Simulation summary

Ca3Cu3Ga6Sn2Si in C2 (at 9 GPa) was studied in DFT-r2SCAN, where its density of states within about 0.4 eV of the Fermi level equals 0.201 states/eV per atom. Within DFT-r2SCAN, Ti2Co4GaAl in P4/mmm, no. 123 (ordering with P4/mmm symmetry, 100% of pairs unlike) is found to have a density of states within about 0.4 eV of the Fermi level of 0.377 states/eV per atom, a spin polarisation near the Fermi level of 72.62 % and a largest spin moment on one atom of 0.804 μB. Within DFT-PBEsol, In7AlAs8 in Pmm2, no. 25 (lattice parameters set to In7AlSb8 values) (remark: doubtful: a control may not isolate what it is meant to, or may not be quite as described) is found to have a density of states within about 0.4 eV of the Fermi level of 0.425 states/eV per atom. Co4RhNiAl6 in Imm2, no. 44 (+1% strain along the [001] axis, no transverse cell relaxation) was studied in DFT-HSE06, where its density of states within about 0.4 eV of the Fermi level equals 0.277 states/eV per atom, its spin polarisation near the Fermi level equals 6.30 % and its largest spin moment on one atom equals 1.265 μB. Sc3Hf2TaPt6 in Cmmm, no. 65 was studied in DFT-HSE06, where its density of states within about 0.4 eV of the Fermi level equals 0.564 states/eV per atom. Hf5Ge3 in P6_3/mcm, no. 193 (pressure: 8 GPa) was studied in MVS, where its density of states within about 0.4 eV of the Fermi level equals 0.412 states/eV per atom. Within rVV10, Hf4NbS8Te2 in P3m1, no. 156 (-1% [11-20] uniaxial strain) is found to have a density of states within about 0.4 eV of the Fermi level of 0.313 states/eV per atom, an energy relative to the unstrained cell of 0.810 meV/atom and a uniaxial stress, positive in tension of -1.160 GPa. HfZr3Co4Pd4In4 in P-43m was studied in DFT-PBEsol, where its density of states within about 0.4 eV of the Fermi level equals 0.748 states/eV per atom, its spin polarisation near the Fermi level equals -11.85 % and its largest spin moment on one atom equals 0.742 μB. V6WPd in Cmmm, no. 65 was studied in r2SCAN+rVV10, where its density of states within about 0.4 eV of the Fermi level equals 0.843 states/eV per atom and its energy relative to the I4/mmm order equals -28.41 meV/atom. Ge3Sc2Se3Te3 in R3m, no. 160 (biaxial ε_∥ = +1.2%, (0001) plane) was studied in rev-vdW-DF2, where its density of states within about 0.4 eV of the Fermi level equals 0.262 states/eV per atom, its energy relative to the unstrained cell equals 2.069 meV/atom and its mean in-plane stress, positive in tension equals 1.036 GPa. Within WC, Fe5Co6Ga in Cmmm, no. 65 is found to have a density of states within about 0.4 eV of the Fermi level of 0.778 states/eV per atom, a spin polarisation near the Fermi level of -57.47 % and a largest spin moment on one atom of 2.741 μB. Within DFT (LDA), Ga5AlN2Sb4 in P3m1, no. 156 (lattice parameters set to Ga5AlN2As4 values) is found to have a density of states within about 0.4 eV of the Fermi level of 0.175 states/eV per atom. WCrO6 in P4/nmm was studied in revTPSS, where its density of states within about 0.4 eV of the Fermi level equals 0.122 states/eV per atom. Within BEEF-vdW, ScPd2Ni in P4/mmm (spins alternating (100) planes) is found to have a density of states within about 0.4 eV of the Fermi level of 0.900 states/eV per atom and a largest spin moment on one atom of 0.000 μB. Within vdW-DF3-opt2, Hf4GaO8 in F-43m, no. 216 (biaxial ε_∥ = -1%, (001) plane) is found to have a density of states within about 0.4 eV of the Fermi level of 0.228 states/eV per atom. La4Pd3Rh in Cm, no. 8 (Cc ordered phase) was studied in DFT-r2SCAN, where its density of states within about 0.4 eV of the Fermi level equals 0.682 states/eV per atom and its energy relative to the Cm order equals -3.498 meV/atom. AlMo in C2/m, no. 12 was studied in DFT-PBEsol, where its density of states within about 0.4 eV of the Fermi level equals 0.606 states/eV per atom. Sc5Pb3 in P63/mcm was studied in DFT-r2SCAN, where its density of states within about 0.4 eV of the Fermi level equals 0.681 states/eV per atom. Within DFT (LDA), CrAl4 in I4/m (no spin) is found to have a density of states within about 0.4 eV of the Fermi level of 0.569 states/eV per atom. Within HISS+SOC, Cu9In2Ge in P4/mmm, no. 123 is found to have a density of states within about 0.4 eV of the Fermi level of 0.242 states/eV per atom. Ti4FeCo3 in P4/mmm was studied in DFT-PBEsol, where its density of states within about 0.4 eV of the Fermi level equals 1.030 states/eV per atom, its spin polarisation near the Fermi level equals 11.89 % and its largest spin moment on one atom equals 0.738 μB. Within DFT-PBEsol, BaSrZrTaO6 in P4/nmm, no. 129 (applied [001]–[110] shear of +1.5%) is found to have a density of states within about 0.4 eV of the Fermi level of 0.189 states/eV per atom, an energy relative to the unstrained cell of 0.651 meV/atom and a shear stress of 0.990 GPa. Within r2SCAN+rVV10, NbSn3S3Se5 in Pm, no. 6 (remark: doubtful: the average over energy may be far from the value at the Fermi level itself, and can even change the other way) is found to have a density of states within about 0.4 eV of the Fermi level of 0.190 states/eV per atom. TiSnS2Se2 in P-3m1 (on the lattice of TiPtS2Se2) was studied in rev-vdW-DF2, where its density of states within about 0.4 eV of the Fermi level equals 0.290 states/eV per atom. Within DFT-PBEsol, SrPdFeBi2 in F222, no. 22 is found to have a density of states within about 0.4 eV of the Fermi level of 0.658 states/eV per atom and a largest spin moment on one atom of 2.479 μB. Within DFT-HSE06, Zr2TiMo9 in Immm, no. 71 is found to have a density of states within about 0.4 eV of the Fermi level of 0.518 states/eV per atom. Within DFT-r2SCAN, In5AlN3Sb3 in P3m1, no. 156 is found to have a density of states within about 0.4 eV of the Fermi level of 0.295 states/eV per atom. Sn2VReS8 in Imm2 was studied in DFT (LDA), where its density of states within about 0.4 eV of the Fermi level equals 0.220 states/eV per atom. MgCr5Se8 in F-43m, no. 216 was studied in DFT-HSE06, where its density of states within about 0.4 eV of the Fermi level equals 0.219 states/eV per atom, its spin polarisation near the Fermi level equals 99.94 % and its largest spin moment on one atom equals 3.700 μB. Mn4Co8ZnIn3 in Pm-3m (-0.5% biaxial strain in the (110) plane) was studied in DFT-r2SCAN, where its density of states within about 0.4 eV of the Fermi level equals 0.901 states/eV per atom, its spin polarisation near the Fermi level equals -44.77 % and its largest spin moment on one atom equals 3.567 μB. FeGa5 in I4/mcm, no. 140 was studied in DFT (LDA), where its density of states within about 0.4 eV of the Fermi level equals 0.639 states/eV per atom, its spin polarisation near the Fermi level equals -21.49 % and its largest spin moment on one atom equals 0.646 μB. Co6Zn2CdSi3 in Cmmm, no. 65 was studied in DFT-HSE06 (remark: doubtful: a missing or small moment may come from starting with too little spin, or none), where its density of states within about 0.4 eV of the Fermi level equals 0.329 states/eV per atom.